Calculated properties

[r²SCAN] Ru [P63/mmc, No. 194], pair of substitutional tantalum (replacing ruthenium) and interstitial carbon atoms, 96-site cell, d_pair = 2.12 Å, 4 host neighbors in common, CN(C–Ru) = 5: shortest C-Ru distance = 1.94 Å